Calculated properties

| Compound | Symmetry | Method | Remark | Result |
|---|---|---|---|---|
| Cu2HgSiSe3S | Cm, #8 | HSE06 | - | hole mass (harmonic mean over directions) 0.325 m_e; energy of mixing from Cu2HgSiS4 and Cu2HgSiSe4 in the I-42m structure 3.171 meV/atom |
| Ca4SeTe3 | R3m, #160 | TASK | doubtful | hole mass (harmonic mean over directions) 2.152 m_e |
| Al5As3Sb2 | Imm2 | PET-MAD-S 1.6 (machine-learned potential) | - | shear modulus (Hill average) 34.61 GPa; Young's modulus (Hill average) 86.99 GPa; Poisson's ratio (Hill average) 0.257; Vickers hardness (empirical estimate) 5.227 GPa; longitudinal speed of sound in a polycrystal 5.179 km/s; transverse speed of sound in a polycrystal 2.964 km/s |
| P2Se3 | P-3m1 | r2SCAN+rVV10 | doubtful: the gap is so narrow that the bands may be inverted | hole mass (harmonic mean over directions) 0.330 m_e |